Computed values

La3SbSe6 (Pm) | r2SCAN+D4 | net magnetization 0.00 μ_B/atom
rhombohedral Ba2Rb2As (R-3m, No. 166) | optB86b-vdW | net magnetization 0.00 μ_B/atom
hexagonal Bi3CuY2Sm3 (P6_3/mcm, No. 193) | r²SCAN (remark: 4f moments left out; the magnetic order is undecided) | net magnetization 0.24 μ_B/atom
tetragonal Eu2Ca2Sb2O (I4/mmm, No. 139) | r2SCAN+rVV10 (remark: the magnetic order is undecided) | net magnetization 2.00 μ_B/atom
orthorhombic Eu3PbS4 (Cmmm, No. 65) | r2SCAN+rVV10 | net magnetization 2.62 μ_B/atom
rhombohedral GaAsO3 (R-3, No. 148) | r²SCAN | net magnetization 0.00 μ_B/atom
HSiBO3 (R3) | r²SCAN | net magnetization 0.00 μ_B/atom
orthorhombic Pb2SrBa2O7 (Cmc2_1, No. 36) | r²SCAN | net magnetization 0.00 μ_B/atom
tetragonal ScCsBr4 (I4_1/a, No. 88) | GGA-PBE | net magnetization 0.00 μ_B/atom
KLa5Bi2Se6 (C2) | r²SCAN | net magnetization 0.00 μ_B/atom
tetragonal Hf2Ge (I4/mcm, No. 140) | r²SCAN | net magnetization 0.00 μ_B/atom
Ba2AuAs (R-3m) | r²SCAN | net magnetization 0.00 μ_B/atom
Ru2OsIr3Zn2 (P-6m2) | GGA-PBE | net magnetization 0.00 μ_B/atom
trigonal Ga2Co2Mn (P-3m1, No. 164) | r²SCAN | net magnetization 0.00 μ_B/atom
orthorhombic zinc silicon nitride | r²SCAN | net magnetization 0.00 μ_B/atom
orthorhombic InNaK2As2 (Ibam, No. 72) | r2SCAN+rVV10 | net magnetization 0.00 μ_B/atom
UFeB4 (Cmmm) | r²SCAN | net magnetization 0.00 μ_B/atom
orthorhombic AlSc3N4 (Cmmm, No. 65) | r²SCAN | net magnetization 0.00 μ_B/atom
tetragonal Mn2Cs9O2F9 (I4/mmm, No. 139) | r2SCAN+U | net magnetization 0.00 μ_B/atom
EuSO4 (I-42m) | r²SCAN | net magnetization 1.17 μ_B/atom
orthorhombic ReThB4 (Cmmm, No. 65) | r²SCAN | net magnetization 0.00 μ_B/atom
tetragonal Co2Na5S5 (I4mm, No. 107) | r²SCAN | net magnetization 0.00 μ_B/atom
tetragonal BiCe2N2 (I4/mmm, No. 139) | r²SCAN | net magnetization 0.00 μ_B/atom
orthorhombic chlorocyanogen (CNCl) (Pmmn, No. 59) | r2SCAN+D4 | net magnetization 0.00 μ_B/atom
tetragonal AlCuSi2P4 (I-4, No. 82) | r2SCAN+rVV10 | net magnetization 0.00 μ_B/atom
PtSnF8 (C2/c) | r²SCAN | net magnetization 0.00 μ_B/atom
orthorhombic PbBaO2 (Pmn2_1, No. 31) | rev-vdW-DF2 | net magnetization 0.00 μ_B/atom
quadruple perovskite V4Cu3CaO12 | r²SCAN | net magnetization 0.05 μ_B/atom
tetragonal Mn2ZrN (P4/mmm, No. 123) | r2SCAN+rVV10 | net magnetization 0.15 μ_B/atom
orthorhombic Ta2HfO6F2 (Cmm2, No. 35) | r²SCAN | net magnetization 0.00 μ_B/atom
monoclinic RuAg2SbO6 (C2, No. 5) | r²SCAN | net magnetization 0.00 μ_B/atom
hexagonal AuCs6SbTe (P-6, No. 174) | r2SCAN+rVV10 | net magnetization 0.00 μ_B/atom